CaCoP<sub>2</sub>O<sub>7</sub> (space group #2); r²SCAN+U; isochoric specific heat at 298 K 0.664 J/(g K)
BaSbF<sub>5</sub> (space group #57); DFT-r2SCAN; isochoric specific heat at 298 K 0.438 J/(g K)
SrSbF<sub>5</sub> (space group #14); DFT-r2SCAN; isochoric specific heat at 298 K 0.505 J/(g K)
Ba<sub>2</sub>GdCl<sub>7</sub> (space group #14); r²SCAN+rVV10; isochoric specific heat at 298 K 0.351 J/(g K)